Calculated properties

We ran r2SCAN on a Σ9(221) grain boundary in Cu with C in hole 1 and C in hole 3 and O for its roomy atom and found that its mean segregation energy ΔE_seg per point defect is -0.773 eV, its specific grain-boundary energy is -1.07 J/m2 and its excess volume is 1.35 Å.

When the Σ5(310) GB of W (2-fold cell) interstitially co-doped with C at position 1 and H at position 2 is calculated with r2SCAN, the mean segregation energy ΔE_seg per point defect is -1.77 eV, the excess volume is 0.434 Å and the area-specific resistance is 1.541 fΩ m².

We ran PET-MAD (a learned potential) on the Mo Σ3(112) GB with interstitial N at site 1 and found that its mean segregation energy ΔE_seg per point defect is -1.36 eV, its specific grain-boundary energy is -1.20 J/m2 and its excess volume is 0.435 Å.

We ran PET-MAD (a learned potential) on a Σ13(510) grain boundary in Cu with C in hole 3 and its roomy atom taken out and S for its tight atom and found that its mean segregation energy ΔE_seg per point defect is -0.436 eV, its specific grain-boundary energy is 0.869 J/m2 and its excess volume is 1.06 Å.

When a Σ = 19 (116) molybdenum grain boundary decorated with sulfur in interstitial void 1 and oxygen in both interstitial void 2 and the compressed substitutional site is calculated with PET-MAD (a learned potential), the mean segregation energy ΔE_seg per point defect is -2.29 eV and the excess volume is 1.11 Å.

We ran PET-MAD (a learned potential) on a Σ9(221) grain boundary in Rh with Cl at interstitial site 1 and S at interstitial site 2 and found that its mean segregation energy ΔE_seg per point defect is -1.77 eV and its excess volume is 1.64 Å.

When a Σ5(210) grain boundary in Co with H at interstitial sites 2 and 3 and substitutional B at the expanded site is calculated with PET-OMATPES (a learned potential), the mean segregation energy ΔE_seg per point defect is -0.618 eV, the specific grain-boundary energy is -0.657 J/m2 and the excess volume is 0.755 Å.

We ran PET-MAD (a learned potential) on a Σ5(210) grain boundary in molybdenum with boron atoms occupying interstices 1 and 2 and found that its mean segregation energy ΔE_seg per point defect is -2.81 eV, its specific grain-boundary energy is -2.10 J/m2 and its excess volume is 0.614 Å.

When a Σ5(310) grain boundary in iridium with silicon atoms occupying interstices 1 and 2 is calculated with PET-MAD (a learned potential), the mean segregation energy ΔE_seg per point defect is -1.15 eV and the excess volume is 1.12 Å.

We ran PET-MAD (a learned potential) on a Σ = 19 (116) boundary in copper modeled in a cell 2 times the base size with carbon occupying interstices 1 and 3 and substituting for the large-volume boundary atom and found that its mean segregation energy ΔE_seg per point defect is -0.594 eV and its excess volume is 0.513 Å.

We ran PET-MAD (a learned potential) on a Σ13(320) grain boundary in Mo with C in hole 1 and found that its mean segregation energy ΔE_seg per point defect is -1.67 eV, its specific grain-boundary energy is 0.937 J/m2 and its excess volume is 0.211 Å.

We ran PET-MAD (a learned potential) on the S-doped Mo Σ3(111) GB (substitution at the open site) and found that its mean segregation energy ΔE_seg per point defect is -2.27 eV and its excess volume is 0.889 Å.

When the Mo Σ5(310) GB with interstitial O (site 1), interstitial C (site 2) and substitutional S (compressed site) is calculated with r²SCAN (VASP, on a learned potential's structure, coarse mesh), the mean segregation energy ΔE_seg per point defect is -1.39 eV.

We ran PET-MAD (a learned potential) on a Σ11(332) grain boundary in Cu with S in hole 2 and its roomy atom taken out and its tight atom taken out and found that its mean segregation energy ΔE_seg per point defect is -0.771 eV and its excess volume is 0.804 Å.

When the Rh Σ27(115) GB with F segregated to both interstitial position 1 and the large-volume substitutional site is calculated with PET-MAD (a learned potential), the mean segregation energy ΔE_seg per point defect is -2.11 eV, the specific grain-boundary energy is -2.34 J/m2 and the excess volume is 1.45 Å.

When a (20-23) GB in ruthenium decorated with C in void 2, S in void 3 and another S in place of the tightly packed Ru atom is calculated with r²SCAN (our DFT code, relaxing), the mean segregation energy ΔE_seg per point defect is -1.16 eV, the excess volume is 1.19 Å and the area-specific resistance is 1.226 fΩ m².

When the Ru (11-22) GB with C interstitials at sites 2 and 3 is calculated with r²SCAN (our DFT code, relaxing), the mean segregation energy ΔE_seg per point defect is -0.909 eV, the specific grain-boundary energy is -0.437 J/m2 and the excess volume is 0.417 Å.

We ran r2SCAN on a Σ9(114) grain boundary in Mo with O at interstitial site 1 and C at interstitial site 3 and found that its mean segregation energy ΔE_seg per point defect is -1.96 eV, its specific grain-boundary energy is -0.869 J/m2, its excess volume is 0.730 Å and its area-specific resistance is 1.163 fΩ m².

When the Cl-doped Ir Σ5(210) GB (interstitial site 1) is calculated with PET-MAD (a learned potential), the mean segregation energy ΔE_seg per point defect is -2.05 eV and the excess volume is 3.19 Å.

When a Σ = 5 (310) molybdenum grain boundary with phosphorus segregated to the tight substitutional site is calculated with r²SCAN (our DFT code, relaxing), the mean segregation energy ΔE_seg per point defect is -2.41 eV, the excess volume is 0.769 Å and the area-specific resistance is 1.217 fΩ m².

We ran PET-MAD (a learned potential) on the W Σ3(111) GB with interstitial F at site 1 and found that its mean segregation energy ΔE_seg per point defect is -2.79 eV, its specific grain-boundary energy is -0.201 J/m2 and its excess volume is 0.580 Å.

We ran PET-MAD (a learned potential, grain ang: 19, relaxed ang: 14) on a Σ11(113) grain boundary in Cu with O in hole 1, in a 3-fold cell and found that its mean segregation energy ΔE_seg per point defect is -0.676 eV, its specific grain-boundary energy is 0.00591 J/m2 and its excess volume is 0.309 Å.

When the S-doped Ru (10-14) GB (interstitial site 1) is calculated with PET-MAD (a learned potential, grain ang: 18, relaxed ang: 12), the mean segregation energy ΔE_seg per point defect is -1.70 eV and the excess volume is 0.549 Å.

We ran r2SCAN on a Σ19(116) grain boundary in Cu with O in hole 2 and C in hole 3 and S for its roomy atom and found that its mean segregation energy ΔE_seg per point defect is -0.478 eV, its specific grain-boundary energy is 0.221 J/m2, its excess volume is 0.975 Å and its area-specific resistance is 0.8214 fΩ m².

When a (11-21) grain boundary in Ru with O in hole 1 and S in hole 2, in a 2-fold cell is calculated with PET-MAD (a learned potential), the mean segregation energy ΔE_seg per point defect is 0.0266 eV, the specific grain-boundary energy is 0.703 J/m2 and the excess volume is 0.691 Å.

When the Mo Σ3(112) GB with interstitial O at site 1 is calculated with r2SCAN, the mean segregation energy ΔE_seg per point defect is -1.80 eV, the specific grain-boundary energy is -1.72 J/m2, the excess volume is 0.585 Å and the area-specific resistance is 1.208 fΩ m².

We ran PET-MAD (a learned potential) on a 3-fold supercell of the (10-11) ruthenium grain boundary with oxygen occupying interstice 1 and found that its mean segregation energy ΔE_seg per point defect is -0.721 eV and its excess volume is 0.227 Å.

When the Co Σ19(331) GB with interstitial N at site 1 is calculated with r2SCAN, the mean segregation energy ΔE_seg per point defect is -0.808 eV, the specific grain-boundary energy is 0.381 J/m2, the excess volume is 0.395 Å and the area-specific resistance is 0.9717 fΩ m².

We ran PET-MAD (a learned potential) on a Σ9(221) CSL boundary in Ir with S inserted interstitially at site 2 and found that its mean segregation energy ΔE_seg per point defect is -2.03 eV, its specific grain-boundary energy is -0.299 J/m2 and its excess volume is 0.891 Å.

We ran PET-OMATPES (a learned potential) on the S-doped Co Σ5(210) GB (interstitial site 1) and found that its mean segregation energy ΔE_seg per point defect is -2.13 eV, its specific grain-boundary energy is -0.974 J/m2 and its excess volume is 0.799 Å.

When a Σ = 27 (115) CSL boundary in Cu with the compact atomic site left vacant in a 3-fold simulation cell is calculated with r2SCAN, the mean segregation energy ΔE_seg per point defect is -0.415 eV, the specific grain-boundary energy is 1.05 J/m2, the excess volume is 0.281 Å and the area-specific resistance is 0.1155 fΩ m².

We ran PET-MAD (a learned potential, grain ang: 16, relaxed ang: 12) on a Σ9(221) grain boundary in Rh with Cl at interstitial site 1 and Si at interstitial site 2 and found that its mean segregation energy ΔE_seg per point defect is -1.32 eV and its excess volume is 1.42 Å.